Computed values

With r2SCAN+rVV10, we obtain for Ba3Pb5S8 in R3m, rhombohedral a max(⟨me*⟩, ⟨mh*⟩) of 0.38 m_e.

With r²SCAN, we obtain for Ag3HgAsO4 in P1 a max(⟨me*⟩, ⟨mh*⟩) of 1.46 m_e.

Calculations on TlTaS3 in Pnma with r2SCAN+rVV10 yield a max(⟨me*⟩, ⟨mh*⟩) of 1.13 m_e.

With r2SCAN+rVV10, we obtain for AlCuP4Sn2 in I-4, tetragonal a max(⟨me*⟩, ⟨mh*⟩) of 0.40 m_e.

With r²SCAN, we obtain for B2InO6Sc in R-3, rhombohedral a max(⟨me*⟩, ⟨mh*⟩) of 1.73 m_e and a heavier-to-lighter carrier mean effective mass ratio of 2.30.

With r2SCAN+rVV10, we obtain for orthorhombic cesium tin bromide a max(⟨me*⟩, ⟨mh*⟩) of 0.30 m_e.

With r2SCAN+rVV10, we obtain for LiGeBr3 in Pnma a max(⟨me*⟩, ⟨mh*⟩) of 2.18 m_e and a heavier-to-lighter carrier mean effective mass ratio of 2.29.

With r2SCAN+rVV10, we obtain for CsO2Sb in C2/c, monoclinic a max(⟨me*⟩, ⟨mh*⟩) of 3.48 m_e and a heavier-to-lighter carrier mean effective mass ratio of 2.60.

With r²SCAN, we obtain for NaSrSb in P-62m a max(⟨me*⟩, ⟨mh*⟩) of 0.53 m_e.